{"formula": "cubic Y₂O₃", "case": "Hf_Y-Zr_Y associate, charge +1, spin 1/2, on the Y site with 6 O at a mean 2.28 Å and the Y site with 6 O at a mean 2.28 Å, about C1 symmetry, nucleus: Y with 6 O at 2.24 to 2.36 Å, 3.83 Å from the atom with the most spin", "xc": "PBEsol on HSE06 geometries", "remark": "hardly checked against measurements for such a metal; the isotropic part lacks core polarization", "A_iso(⁸⁹Y) [MHz]": -8.33, "⁸⁹Y dipolar hyperfine coupling constant T (A∥ = A_iso + 2T) [MHz]": -1.66}